Computed values

transition-state theory on r2SCAN+rVV10 predicts that the reaction O-[C3H9Si]* + MoO2Cl2 → O-MoOCl2(O[C3H9Si])* at a full inhibitor layer of (dimethylamino)trimethylsilane (bound by SiMe3(NMe2) + H* → SiC3H9* + C2H7N; 2.5 per nm²), less one molecule per cell, on α-cristobalite SiO2(101) with 4.9 single silanols per nm² (1.63 nm² cell, gas at 10 Pa) (remark: not checked against measurements; the product can fall back, so it assumes a further step that takes 1 s; with estimated vibrations) has a log10 of the net rate per site in s⁻¹, ignoring competing reactions (250 °C) of -14.1, a log10 of the net rate per site in s⁻¹, ignoring competing reactions (400 °C) of -11.2 and a log10 of the net rate per site in s⁻¹, ignoring competing reactions (550 °C) of -11.0.
GGA-PBEsol gives rutile TiO2 with 1 Al for Ti and 1 Ta for Ti in 8 formula units (lowest arrangement found, (110) film clamped to the lattice of IrO2, space group Cm, the ideal rutile cell's axes a ≤ b) (remark: not checked against measurements; for one orientation of the dopants; the cell is polar, so this may be a frozen ferroelectric's response; undoped rutile TiO2 comes out much too soft; includes local shifts around the defects) an ionic polarization from formal charges of 31.1 μC/cm².
r²SCAN predicts that a Ga atom (bonded to 4 O at 1.82 to 1.91 Å) in low-density amorphous InGaZnO4 (5.24 g/cm³) (defect-free quenched configuration #1) (remark: such values missed their lab check; a learned potential made the glass) has a quadrupole coupling C_Q of ⁷¹Ga of 20.7 MHz and a field-gradient asymmetry η of 0.25.
HSE06 (relaxed in HSE06) predicts that interstitial Cl in amorphous In-Zn-O with an In/Zn atomic ratio of 1/2 (EF = E_CBM, μ = ½E(Cl2)) (remark: a learned potential made the glass; not checked against measurements) has a standard deviation over sites of the formation energy (charge -1) of 0.26 eV.
rev-vdW-DF2 predicts that Rh(CH3C(CH2)CH3)(PF3)2/RhAl(110) (Al/Rh-terminated) (remark: this method missed its lab check; a bond is so stretched that an adsorbate may be little more than its pieces; some starts fell apart, so it may be short-lived) has a formation energy (against Rh(s), CH4(g), HF(g), PH3(g) and H2(g)) of -2.44 eV.
r²SCAN predicts that InGaZnO4 (R3m) with Al on 6.25% of the In sites (7.7×10²⁰ cm⁻³) (crystal with Ga and Zn in separate layers, periodic array of neutral dopants, at the undoped r2SCAN lattice, no spin-orbit coupling) (remark: not checked against measurements) has a shift of the valence band edge on doping (aligned at the host's cores) of 0.005 eV, a spectral weight kept by the valence band edge of 98 %, a share of the valence band edge on Al of 0.0 %, a shift of the conduction band edge on doping (aligned at the host's cores) of 0.010 eV, a spectral weight kept by the conduction band edge of 100 % and a share of the conduction band edge on Al of 0.6 %.
CCSD(T) with measured sublimation enthalpies gives the reaction Ru(Me-amd)2(CO)2(g) + 4 O2(g) → Ru(s) + 4 CO2(g) + 4 HCN(g) + 2 CO(g) + 7 H2(g) (Me-amd: N,N'-dimethylacetamidinate) a reaction enthalpy at 298 K of -10.52 eV.
HSE06 on r2SCAN+rVV10 geometries predicts that polar orthorhombic (Pca21) HfO2 with Fe on 18.8% of the cation sites and compensating vacancies on 4.69% of the O sites (stress-free, one quasi-random Hf26Fe6O61 cell) (remark: not checked against measurements) has a calculated band gap (counting any defect levels) of 3.35 eV.
ωB97X-D3(BJ) predicts that the exchange reaction WCl6(g) + Zn(C2H5)2(g) → W(C2H5)Cl5(g) + Zn(C2H5)Cl(g) has a W-C distance (new bond in the first product) of 2.13 Å, a W-C Mayer bond order (new bond in the first product) of 1.05, a Hirshfeld charge on the W in the first product of 0.56 e, a Zn-Cl distance (new bond in the second product) of 2.11 Å, a Zn-Cl Mayer bond order (new bond in the second product) of 1.02 and a Hirshfeld charge on the Zn in the second product of 0.50 e.
transition-state theory on optB88-vdW//r2SCAN+rVV10 predicts that the reaction [C2H3O2]* + MoCl5 → Cl* + [C2H3O2]MoCl4* at a full inhibitor layer of acetic acid (bound by AcOH → C2H3O2* + ½ H2; 7.2 per nm²), less one molecule per cell, on pristine Pt(111) (1.67 nm² supercell, gas pressure 10 Pa) (remark: not checked against measurements; a product has no bond to the surface, and might desorb; each molecule is taken to wait as the bound ion; with estimated vibrations) has a log10 of the reverse rate constant in s⁻¹ (400 °C) of 4.9.
optB88-vdW//rev-vdW-DF2 gives the reaction CO* → C* + O* on Ni/Si-terminated NiSi(111) precovered with 13.0 Si per nm² (1.16 nm² cell) (remark: not checked against measurements; the surface itself rearranges) a reaction energy (each species adsorbed separately) of -1.60 eV.
r2SCAN with HSE06 band edges gives Er replacing C in 4H-silicon carbide (substitutional site 2a, coordination number 4 with Si ligands, mean bond length at the site 1.89 Å) (remark: a further charge may be stable; this method missed its lab check) a lowest stable charge of -1 e.
HSE06 on r2SCAN geometries predicts that an In atom (neighbours O at 2.05, 2.05, 2.10, 2.17 and 2.35 Å; nearest metal In at 3.29 Å; 4.83 Å from the defect) at an O vacancy (charge +1; the missing O was bonded to 3 In and 1 Ga; nearest metals In at 1.9 Å, Ga at 2.2 Å, In at 2.7 Å, In at 3.4 Å and In at 3.6 Å) in amorphous oxide with a metal composition of In:Ga:Zn = 2:1:1 (remark: a learned potential made the glass; this form is never the stable one in HSE06) has a net s spin on the atom (in its PAW sphere) of 0.005 electrons, a net p spin on the atom (in its PAW sphere) of 0.004 electrons and a net d spin on the atom (in its PAW sphere) of 0.001 electrons.
LAK on r2SCAN geometries predicts that an O atom (bonded to 4 Zn; 3.92 Å from the defect) at an O vacancy holding one H (charge +1; as H on metal; the missing O was bonded to 1 In and 3 Zn; nearest metals Zn at 1.7 Å, In at 2.2 Å, Zn at 2.4 Å, Zn at 2.5 Å and In at 3.3 Å) in amorphous In-Zn-O with In:Zn = 1:1 (remark: such values missed their lab check; a learned potential made the glass) has a quadrupole coupling C_Q of ¹⁷O of 2.01 MHz.
r2SCAN on r2SCAN+rVV10 geometries gives a surface Ti atom (bonded to 5 N, and to F of the adsorbate; 0.1 Å below the adsorbate-free surface's top heavy atom; one of 2 alike) beside intact adsorbed CF3COOH on bare TiN (100) substrate (areal coverage of 0.86 per square nanometer) (remark: at best metastable, as a reacted form is lower) a Bader charge of Ti (ground state) of 1.82 e and a Bader charge of Ti (with the core hole, counting its charge) of 1.44 e.
RPBE predicts that Si vacancy in CaSi2 (space group R-3m) (remark: the same calculation in r2SCAN missed its lab check on diffusion in compounds) has an effective formation energy (stoichiometric crystal at 300 °C) of 0.81 eV.